{"formula": "VBO4", "sg": "I-4", "xc": "r²SCAN", "volumetric mass density [g/cm3]": 2.48, "E_hull (compound itself excluded from the hull) [meV/atom]": 15, "cohesive energy Ec [eV per atom]": 6.19}
{"formula": "Sr2CuAl7", "sg": "#115", "case": "S_i center", "xc": "r²SCAN", "binding energy of an extra sulfur atom to the host lattice [eV]": 1.19, "relaxation volume Ω_rel of an interstitial sulfur atom [Å^3]": 29.5, "change in total cell magnetisation on addition of one sulfur atom [μ_B]": 0.00}
{"formula": "La8OsV7O32", "sg": "P1", "xc": "HSE06", "computed E_gap [eV]": 2.34}
{"formula": "SiPN3", "sg": "P21", "case": "neutral Si vacancy", "xc": "r2SCAN+rVV10", "change in net spin moment caused by a single vacancy [μ_B]": 0.00}